Simulation summary

| crystal | symmetry | theory | result |
|---|---|---|---|
| Cs₂LiNp₃O₁₂ | R-3m, no. 166 | DFT-r2SCAN | E above hull 18 meV atom⁻¹; E_coh 5.40 eV per atom; crystallographic density Dx 6.22 g/cm³; ΔEf with SOC -2.667 eV per atom |
| Hf₄In₂CP | P-3m1, no. 164 | DFT-r2SCAN | optical absorption per unit volume of a small spherical particle in water between 400 and 700 nm 14 μm²/μm³; optical absorption per unit volume of a small spherical particle in water between 700 and 1350 nm 4.6 μm²/μm³ |
| LiCu₂Si | Fm-3m, no. 225 | DFT-r2SCAN | optical absorption per unit volume of a small spherical particle in water between 400 and 700 nm 24 μm²/μm³; optical absorption per unit volume of a small spherical particle in water between 700 and 1350 nm 1.9 μm²/μm³ |
| CaBiTi(PO₄)₃ | R3c, no. 161 | DFT-r2SCAN | phosphorus electric field gradient (Vzz) 3.05 ×10²¹ V/m²; phosphorus electric field gradient (EFG) asymmetry parameter 0.64 |
| C₂H₄N₅NaO₆ | C2/c, no. 15 | r²SCAN+rVV10 | n(C 2p) per atom summed over filled states 2.1; C 2p-band center vs. VBM (occupied states) -4.62 eV; n(O 2p) per atom summed over filled states 4.6; O 2p-band center vs. VBM (occupied states) -2.47 eV; n(N 2p) per atom summed over filled states 2.9; N 2p-band center vs. VBM (occupied states) -4.27 eV |
| La₃AlTe₆ | Cmc2₁, no. 36 | r²SCAN+rVV10 shifted to the HSE06 gap | RI (long-wavelength limit) 2.82; high-frequency dielectric constant ε∞ 7.95; real refractive index (589 nm) 3.38; double refraction at long wavelengths 0.083; birefringence at 589 nm 0.030; energy at which direct absorption first reaches 1 per micrometre 1.98 eV |
| AgGaGeS₄ | I-4, no. 82 | DFT-r2SCAN | ab-plane effective electron mass 0.31 m_0; effective electron mass in the c direction 0.41 m_0 |
| LiCuVO4 | Imma | DFT-r2SCAN | bulk modulus B0 103 GPa |
| Ba₅Ru₂O₉Cl₂ | P6₃/mmc, no. 194 | r²SCAN shifted to the HSE06 gap | energy at which direct absorption first reaches 1 per micrometre 2.90 eV; computed absorption edge offset above Eg 0.08 eV; energy at which direct absorption first reaches 10 per micrometre 3.07 eV; absorption coefficient at 589 nm from direct transitions 0.00 per μm; ideal solar cell efficiency for a 0.5 μm thick absorber with direct absorption only 4.8 % |
| Tb₂MgPd₂ | P4/mbm, no. 127 | DFT-r2SCAN | terbium 5d density of states at the Fermi energy per eV per terbium atom 1.16; palladium 4d density of states at the Fermi energy per eV per palladium atom 0.12 |
| Ca5(PO4)3F | P63/m | DFT-r2SCAN | me* (DOS) 0.54 m_0; effective density of states in the conduction band at 300 K 1e+19 cm^-3; energy separation to the next conduction band 0.54 eV; effective mass of holes 11 m_0; hole density-of-states effective mass 12 m_0; valence band effective density of states Nv at 300 K 1e+21 cm^-3 |
| C₈H₁₁FeO₅ | P2₁/m, no. 11 | r²SCAN+rVV10 | C44 11.6 GPa; C55 12.2 GPa; C66 7.1 GPa; C15 0.6 GPa; C25 0.1 GPa; C35 8.7 GPa |
| Mg6AgGa2 | C2/m | DFT-r2SCAN | ε2^inter(0.5 eV) 126; ε2^inter(0.75 eV) 95; ε2^inter(1 eV) 86; ε2^inter(1.25 eV) 54; ε2^inter(1.5 eV) 34; ε2^inter(2 eV) 23 |
| Mg₆GaSn | Amm2, no. 38 | DFT-r2SCAN | DOS at the Fermi level 0.35 per eV per atom |
| POCl₂F | P2₁/c, no. 14 | r²SCAN+rVV10 | phosphorus electric field gradient (Vzz) -6.95 ×10²¹ V/m²; phosphorus electric field gradient (EFG) asymmetry parameter 0.22; oxygen electric field gradient (Vzz) 7.19 ×10²¹ V/m²; oxygen electric field gradient (EFG) asymmetry parameter 0.10; O quadrupolar coupling magnitude 4.45 MHz; O NQR frequency ν_NQR (highest line) 1.33 MHz |
| V2Mn3CoSi2 | R3m | DFT-r2SCAN | E_form -0.43 eV per atom |